formula, case, method, remark, result
crystalline NiRu on amorphous HfO2 with 2 O/nm² between them, -, DFT-r2SCAN, a learned potential made the glass, vacuum work function of the electrode cleaved from the insulator 5.503 eV; W_sep (unrelaxed) 1.990 J/m2
Ge/Si₀.₂₅Ge₀.₇₅(001) heterojunction with an interfacial Ge or Si atom replaced by Al, 1.59×10¹⁴ per cm², DFT-r2SCAN, the alloy is an ordered stand-in, "substitutional impurity energy on the germanium site in the bulk region of Si₀.₂₅Ge₀.₇₅, referenced to the principal interface site 0.14 eV; substitutional impurity energy on the silicon site in the bulk region of Si₀.₂₅Ge₀.₇₅, referenced to the principal interface site 0.13 eV; ΔE (replacing Si in Si₀.₂₅Ge₀.₇₅ atomic layer 6, with respect to the main interface site) 0.13 eV; ΔE vs. main interface site (Ge site, 3rd atomic layer of Si₀.₂₅Ge₀.₇₅) 0.12 eV; relative energy (Ge site in the 2nd atomic layer of Si₀.₂₅Ge₀.₇₅ vs. main interface site) 0.11 eV; impurity energy on the Ge sublattice in the first atomic plane of Si₀.₂₅Ge₀.₇₅, referenced to the principal interfacial site 0.09 eV"
VPd2 on GaN(000-1), -, r2SCAN with HSE06 band edges, this method failed its lab check, barrier height Φ_Bn 1.13 eV; barrier height Φ_Bp 2.02 eV
AuCu₃ on GaN(0001), -, r2SCAN with HSE06 band edges, this method failed its lab check, barrier height Φ_Bn 1.07 eV; barrier height Φ_Bp 2.08 eV